When TaMnIrZn in I-4m2 is calculated with DFT-r2SCAN, the formation energy from the elements is -0.35 eV/atom.
We ran DFT-r2SCAN on V$_{11}$W$_{2}$ in R$\bar{3}$m, #166 and found that its fractional change in magnetic moment per fractional change in volume is 5.71 and its bulk modulus is 180 GPa.
We ran DFT-HSE06 on Rb$_{2}$LiCrBr$_{6}$ in P$\bar{3}$m1, #164 and found that its calculated minimum direct energy gap is 3.11 eV.
We ran DFT-r2SCAN on TlRh(SO$_{4}$)$_{2}$ in C2/m, #12 and found that its dE_g/dP is -0.1 meV/GPa, its calculated band gap volume deformation potential is 0.00 eV, its calculated dE_g^dir/d ln V is -0.15 eV and its bulk modulus is 36.0 GPa.